With DFT-r2SCAN, we obtain for an ordered alloy formed by replacing 1 out of every 8 P atoms with C in InP (No. 216) (electrically neutral F-43m cell of In8P7C, tensile test along [111], fully relaxed apart from the imposed strain) a separation of the indium–phosphorus neighbours most extended by the load at 0% applied tensile strain of 2.591 Å, a separation of the indium–phosphorus neighbours most extended by the load at 1% applied tensile strain of 2.603 Å, a separation of the indium–phosphorus neighbours most extended by the load at 2.5% applied tensile strain of 2.622 Å, a separation of the indium–phosphorus neighbours most extended by the load at 5% applied tensile strain of 2.662 Å, a separation of the indium–phosphorus neighbours most extended by the load at 7.5% applied tensile strain of 2.714 Å and a separation of the indium–phosphorus neighbours most extended by the load at 10% applied tensile strain of 2.780 Å.